Calculated properties

crystal	symmetry	system	theory	remark	result
AlGaIn2Sb2As2	No. 25	-	PBEsol	-	maximum phonon frequency at Γ (simulation cell) 315.9 cm⁻¹; excess enthalpy over a mechanical mixture of Pmm2 In2GaAlSb4 and Pmm2 In2GaAlAs4 25.63 meV per atom
Ga3CaSi	No. 107	-	MACE-MPA-0 (machine-learned potential)	-	maximum phonon frequency at Γ (simulation cell) 307.6 cm⁻¹
Ta2Ag3W3	R-3m	-	PET-OMat-S (machine-learned potential)	-	maximum phonon frequency at Γ (simulation cell) 193.5 cm⁻¹
Al3InAs4	No. 215	-	PBE	-	maximum phonon frequency at Γ (simulation cell) 351.4 cm⁻¹
InAl3PAs3	No. 6	-	PBEsol	-	maximum phonon frequency at Γ (simulation cell) 393.1 cm⁻¹; excess enthalpy over a mechanical mixture of Pm In4PAs3 and Pm Al4PAs3 13.63 meV per atom
TiAgRbO3	No. 15	-	PBEsol	-	maximum phonon frequency at Γ (simulation cell) 795.1 cm⁻¹
B4SbAs3	No. 215	-	PBE	-	maximum phonon frequency at Γ (simulation cell) 724.8 cm⁻¹; excess enthalpy over a mechanical mixture of F-43m BAs and F-43m BSb 50.75 meV per atom
Sn5Si3	No. 215	-	GFN1-xTB (tight binding)	-	maximum phonon frequency at Γ (simulation cell) 354.7 cm⁻¹; ΔH_mix from the Fd-3m end members Si and Sn 147.5 meV per atom
Ga2InSc2Y2N7	No. 44	-	PET-OMat-S (machine-learned potential)	-	maximum phonon frequency at Γ (simulation cell) 620.5 cm⁻¹
LiNa3H8O4Cl4	No. 12	-	r2SCAN	-	maximum phonon frequency at Γ (simulation cell) 3555 cm⁻¹; excess enthalpy over a mechanical mixture of Cmcm LiH2OCl and Cmcm NaH2OCl 2.459 meV per atom
Si5GeN8	No. 166	-	PET-MAD-S 1.6 (machine-learned potential)	-	maximum phonon frequency at Γ (simulation cell) 950.0 cm⁻¹; excess enthalpy over a mechanical mixture of Fd-3m Ge3N4 and Fd-3m Si3N4 28.72 meV per atom
B2PN	-	free-standing 2D crystal	GFN1-xTB (tight binding)	-	maximum phonon frequency at Γ (simulation cell) 1177 cm⁻¹
chalcopyrite MgGeAs2	-	-	SevenNet-0+D3(BJ) (machine-learned potential)	-	maximum phonon frequency at Γ (simulation cell) 277.5 cm⁻¹
Y3Au3Se5S	No. 146	-	PBE	-	maximum phonon frequency at Γ (simulation cell) 277.8 cm⁻¹; excess enthalpy over a mechanical mixture of P3m1 AuYS2 and P3m1 AuYSe2 -16.89 meV per atom
CdMgS2	No. 123	-	PET-OMat-S (machine-learned potential)	-	maximum phonon frequency at Γ (simulation cell) 273.1 cm⁻¹; excess enthalpy over a mechanical mixture of Fm-3m CdS and Fm-3m MgS 27.36 meV per atom
Sn2SiGe3N8	No. 6	-	r2SCAN	-	maximum phonon frequency at Γ (simulation cell) 930.8 cm⁻¹; excess enthalpy over a mechanical mixture of Pm SnGe2N4 and Pm SnSi2N4 13.18 meV per atom
jadeite (AlNaSi2O6)	No. 15	-	PBE	-	maximum phonon frequency at Γ (simulation cell) 1040 cm⁻¹
luzonite Ga3AlAs4	No. 215	-	GFN1-xTB (tight binding)	-	maximum phonon frequency at Γ (simulation cell) 313.6 cm⁻¹; excess enthalpy over a mechanical mixture of F-43m GaAs and F-43m AlAs -22.52 meV per atom
Ge5C3	No. 215	-	SCAN	-	maximum phonon frequency at Γ (simulation cell) 611.9 cm⁻¹
Pb2SeS	No. 123	-	TPSS	-	maximum phonon frequency at Γ (simulation cell) 98.31 cm⁻¹
CrWO6	No. 51	-	PET-MAD-S 1.6 (machine-learned potential)	doubtful: it relaxed to a cell whose proportions differ from the given one's by over 8%	maximum phonon frequency at Γ (simulation cell) 1025 cm⁻¹
Ti2PbBaO6	No. 107	-	PET-OMat-S+D3(BJ) (machine-learned potential)	-	maximum phonon frequency at Γ (simulation cell) 783.8 cm⁻¹
CuAgNa2I4	No. 111	-	r2SCAN	-	maximum phonon frequency at Γ (simulation cell) 172.3 cm⁻¹
W2MoSe3Te3	-	free-standing 2D crystal	PET-MAD-S 1.6 (machine-learned potential)	-	maximum phonon frequency at Γ (simulation cell) 293.8 cm⁻¹